Relaxed structures from a DFT study of gaseous P(NH2)(OtBu)2; name: aminobis(tert-butoxy)phosphine

They can include metastable forms and fragments. An ion may have rearranged or come apart. Learned potentials proposed many of the starting structures.

The neutral form of P(NH2)(OtBu)2 (8 C, 20 H, 1 N, 2 O and 1 P atoms, singlet), relaxed in ωB97X-D3(BJ):
32
pbc="F F F"
P 0.119 -0.544 -1.1
N 1.347 -0.859 -2.214
H 2.092 -0.171 -2.24
H 1.012 -1.068 -3.145
C -2.436 1.34 -1.797
C -1.254 1.772 -0.925
C -1.54 1.508 0.554
C -0.925 3.246 -1.152
O -0.066 1.063 -1.35
H -2.651 0.27 -1.66
H -2.208 1.517 -2.86
H -3.34 1.912 -1.534
H -2.38 2.133 0.894
H -0.653 1.739 1.163
H -1.81 0.454 0.722
H -0.06 3.54 -0.538
H -1.783 3.882 -0.882
H -0.675 3.421 -2.209
C 2.216 -1.045 2.189
C 1.173 -1.524 1.181
C 1.663 -2.781 0.459
C -0.166 -1.781 1.876
O 1.035 -0.421 0.252
H 2.383 -1.807 2.966
H 3.172 -0.844 1.681
H 1.879 -0.116 2.672
H 0.914 -3.144 -0.26
H 1.857 -3.582 1.19
H 2.589 -2.57 -0.095
H -0.937 -2.074 1.147
H -0.505 -0.874 2.401
H -0.064 -2.592 2.614

The cation of P(NH2)(OtBu)2 (8 C, 20 H, 1 N, 2 O and 1 P atoms, charge +1, doublet), relaxed in ωB97X-D3(BJ):
32
pbc="F F F"
P -0.514 -0.921 -0.727
N -1.396 -1.568 -1.937
H -1.076 -2.413 -2.393
H -2.392 -1.404 -1.97
C 2.063 -1.353 0.921
C 2.211 -0.757 -0.472
C 3.277 -1.466 -1.291
C 2.403 0.752 -0.452
O 0.94 -1.026 -1.241
H 1.279 -0.841 1.501
H 1.836 -2.429 0.871
H 3.009 -1.23 1.468
H 4.26 -1.306 -0.823
H 3.311 -1.066 -2.315
H 3.085 -2.548 -1.335
H 2.413 1.156 -1.475
H 3.368 0.986 0.021
H 1.61 1.254 0.12
C -3.235 0.293 0.422
C -1.914 1.028 0.592
C -2.036 2.516 0.307
C -1.258 0.746 1.936
O -0.98 0.54 -0.487
H -3.656 0.466 -0.581
H -3.962 0.667 1.158
H -3.121 -0.79 0.597
H -1.055 3.008 0.375
H -2.707 2.973 1.049
H -2.453 2.69 -0.695
H -1.89 1.15 2.741
H -0.273 1.231 2.002
H -1.145 -0.336 2.111

The anion of P(NH2)(OtBu)2 (8 C, 20 H, 1 N, 2 O and 1 P atoms, charge -1, doublet), relaxed in ωB97X-D3(BJ):
32
pbc="F F F"
P 0.858 -0.641 -1.694
N 2.562 -0.898 -2.1
H 3.081 -0.076 -1.786
H 2.63 -0.911 -3.114
C -2.705 1.031 -0.677
C -1.925 2.258 -0.311
C -0.972 2.158 0.84
C -1.575 3.204 -1.419
O 0.51 0.783 -2.092
H -2.05 0.324 -1.226
H -3.558 1.271 -1.337
H -3.092 0.507 0.215
H -0.623 3.153 1.168
H -0.082 1.568 0.538
H -1.428 1.649 1.708
H -0.76 2.755 -2.023
H -1.221 4.176 -1.031
H -2.435 3.388 -2.088
C 1.455 -1.039 2.247
C 0.968 -1.554 0.888
C 1.769 -2.801 0.487
C -0.53 -1.888 0.971
O 1.186 -0.484 -0.019
H 1.308 -1.796 3.038
H 2.526 -0.787 2.191
H 0.902 -0.127 2.522
H 1.421 -3.184 -0.484
H 1.66 -3.594 1.248
H 2.833 -2.546 0.375
H -0.898 -2.218 -0.012
H -1.098 -0.992 1.266
H -0.717 -2.687 1.711

The neutral form of P(OtBu)2 (8 C, 18 H, 2 O and 1 P atoms, doublet), relaxed in ωB97X-D3(BJ):
29
pbc="F F F"
P 1.332 0.556 1.095
C -1.739 1.061 -0.57
C -0.858 2.013 0.238
C -1.709 2.989 1.047
C 0.117 2.762 -0.67
O -0.133 1.235 1.235
H -1.12 0.357 -1.144
H -2.396 0.488 0.102
H -2.369 1.63 -1.272
H -2.37 2.438 1.733
H -2.331 3.604 0.378
H -1.067 3.654 1.643
H -0.445 3.393 -1.376
H 0.735 2.061 -1.251
H 0.782 3.408 -0.077
C 2.261 -2.5 0.558
C 1.013 -1.89 -0.081
C -0.236 -2.195 0.746
C 0.847 -2.368 -1.521
O 1.196 -0.447 -0.185
H 2.177 -3.598 0.594
H 2.391 -2.13 1.587
H 3.156 -2.235 -0.025
H -0.131 -1.801 1.769
H -0.393 -3.283 0.808
H -1.125 -1.738 0.289
H -0.035 -1.898 -1.982
H 0.718 -3.461 -1.552
H 1.733 -2.101 -2.116

The cation of P(OtBu)2 (8 C, 18 H, 2 O and 1 P atoms, charge +1, singlet), relaxed in ωB97X-D3(BJ):
29
pbc="F F F"
P 1.49 0.477 0.55
C -0.856 3.512 1.316
C -0.847 2.118 0.716
C -1.153 2.114 -0.772
C -1.681 1.128 1.513
O 0.617 1.682 0.866
H -0.555 3.489 2.373
H -0.183 4.183 0.764
H -1.877 3.918 1.255
H -0.459 2.769 -1.319
H -2.171 2.506 -0.917
H -1.117 1.1 -1.195
H -2.728 1.465 1.496
H -1.355 1.094 2.563
H -1.643 0.119 1.079
C 2.46 -2.191 -0.373
C 0.976 -1.964 -0.621
C 0.096 -2.91 0.177
C 0.626 -1.93 -2.098
O 0.587 -0.579 -0.114
H 2.726 -3.193 -0.741
H 2.707 -2.158 0.7
H 3.084 -1.463 -0.915
H 0.332 -2.865 1.251
H 0.272 -3.94 -0.169
H -0.968 -2.675 0.03
H -0.439 -1.695 -2.244
H 0.822 -2.921 -2.535
H 1.237 -1.191 -2.637

The anion of P(OtBu)2 (8 C, 18 H, 2 O and 1 P atoms, charge -1, singlet), relaxed in ωB97X-D3(BJ):
29
pbc="F F F"
P 1.668 0.645 0.214
C -1.041 1.439 -1.279
C -0.691 2.07 0.074
C -1.957 2.229 0.924
C -0.022 3.434 -0.139
O 0.168 1.221 0.838
H -0.118 1.264 -1.851
H -1.531 0.464 -1.13
H -1.716 2.098 -1.855
H -2.421 1.244 1.091
H -2.693 2.89 0.432
H -1.698 2.655 1.906
H -0.663 4.112 -0.729
H 0.932 3.278 -0.668
H 0.193 3.904 0.835
C 2.23 -2.581 0.422
C 0.895 -1.991 -0.047
C -0.072 -1.87 1.137
C 0.28 -2.876 -1.138
O 1.115 -0.725 -0.673
H 2.09 -3.562 0.911
H 2.694 -1.879 1.133
H 2.91 -2.706 -0.438
H 0.348 -1.176 1.881
H -0.244 -2.856 1.604
H -1.036 -1.456 0.802
H -0.668 -2.436 -1.487
H 0.083 -3.897 -0.766
H 0.964 -2.938 -2

The neutral form of P(NH2)(OtBu) (4 C, 11 H, 1 N, 1 O and 1 P atoms, doublet), relaxed in ωB97X-D3(BJ):
18
pbc="F F F"
P -0.189 -2.173 -0.327
N 0.067 -3.245 0.95
H -0.023 -2.88 1.889
H 0.836 -3.895 0.868
C 0.324 0.592 -1.628
C 0.024 0.516 -0.129
C -1.455 0.79 0.154
C 0.914 1.485 0.647
O 0.367 -0.794 0.388
H -0.325 -0.087 -2.202
H 0.154 1.616 -1.997
H 1.372 0.319 -1.823
H -1.726 1.808 -0.168
H -2.094 0.073 -0.382
H -1.658 0.698 1.232
H 0.725 1.393 1.727
H 1.975 1.261 0.46
H 0.713 2.524 0.341

The cation of P(NH2)(OtBu) (4 C, 11 H, 1 N, 1 O and 1 P atoms, charge +1, singlet), relaxed in ωB97X-D3(BJ):
18
pbc="F F F"
P 0.467 -2.1 -0.253
N 0.418 -3.178 0.937
H 0.168 -2.961 1.897
H 0.646 -4.149 0.749
C 0.259 0.515 -1.608
C -0.085 0.585 -0.13
C -1.538 0.948 0.122
C 0.889 1.437 0.664
O 0.059 -0.812 0.484
H -0.424 -0.15 -2.161
H 0.153 1.522 -2.038
H 1.3 0.195 -1.776
H -1.715 1.972 -0.236
H -2.218 0.273 -0.419
H -1.771 0.913 1.196
H 0.657 1.402 1.738
H 1.928 1.109 0.506
H 0.805 2.481 0.327

The anion of P(NH2)(OtBu) (4 C, 11 H, 1 N, 1 O and 1 P atoms, charge -1, singlet), relaxed in ωB97X-D3(BJ):
18
pbc="F F F"
P 0.462 -2.335 -0.474
N -0.4 -2.933 0.929
H -1.264 -2.465 1.172
H 0.162 -3.059 1.762
C 0.227 0.706 -1.688
C 0.264 0.419 -0.18
C -1.171 0.308 0.359
C 1.006 1.546 0.549
O 1.011 -0.761 0.077
H -0.239 -0.152 -2.198
H -0.344 1.625 -1.916
H 1.254 0.821 -2.071
H -1.742 1.234 0.168
H -1.672 -0.537 -0.14
H -1.153 0.119 1.445
H 1.041 1.333 1.63
H 2.043 1.607 0.181
H 0.515 2.524 0.394
